Calculations on orthorhombic Ba₂Ru₂AsPF₂ (Imma) with vdW-DF-C09 (remark: doubtful: it includes the strain energy of another functional's geometry) yield a mixing energy relative to BaRuPF and BaRuAsF in the P4/nmm structure of -0.687 meV/atom.